Calculated properties

Q: What does DFT-r2SCAN give for Rb2AuBi intermetallic (space group Cmcm)?
A: The shear modulus (Hill average) is 5.78 GPa, the Young's modulus (Hill average) is 15.32 GPa, the Poisson's ratio (Hill average) is 0.326, the longitudinal speed of sound in a polycrystal is 1.927 km/s and the transverse speed of sound in a polycrystal is 0.979 km/s.

Q: What does DFT-PBEsol give for Pt4Cu3 intermetallic (space group R3)?
A: The volume is 14 Å³ per atom.

Q: What does HISS give for δ-Lu6UO12?
A: The computed smallest direct gap is 4.558 eV.

Q: What does DFT-PBEsol give for WCo8 intermetallic (space group I4/mmm) (remark: without LO-TO splitting)?
A: The highest zone-center phonon frequency is 292 cm⁻¹.